Within PBE0-D3(BJ)//ωB97X-D3(BJ), the gas-phase ion-pair formation e⁻ + GaMe3(NCMe) → GaMe3⁻ + MeCN⁺ + e⁻ (NCMe: acetonitrile) (remark: not checked against measurements) is found to have a 0 K thermochemical limit for the reaction of 12.34 eV.